DFT results

compound, space group, functional, remark, formation energy [eV/atom]
CrAu3, I4/mmm, WC, doubtful: it includes the strain energy of another functional's geometry, 0.03
Cs2 Ge1 Se4 Sn1 Sr1, Cm, SevenNet-0 (machine-learned potential), -, -1.07
Se3 Sn2, R-3m, MS-B86bl, doubtful: it includes the strain energy of another functional's geometry, -0.27
Rh3 Ru5, Im-3m, AM05, doubtful, 0.58
ZrSn2S6, R-3, LDA, doubtful: it includes the strain energy of another functional's geometry, -0.95
Ag3 Ba2 O6 Y1, P4/mmm, GGA-PBEsol, -, -1.69
Cu1 Ga1 O1 S1, R3m, GGA-PBEsol, -, -0.72
Mn1 Na1 O2, P2/c, GAM, doubtful: it includes the strain energy of another functional's geometry, -1.51
Zr2TiSe6, P-31m, r2SCAN+rVV10, -, -1.47
TiAlMo5, Fmm2, MACE-MPA-0 (machine-learned potential), -, -0.08
Cs2SCl4Br2, I4/mmm, HSE, -, -0.98
UPd2Ge2, I4/mmm, GGA-PBEsol, not the ground state, -0.43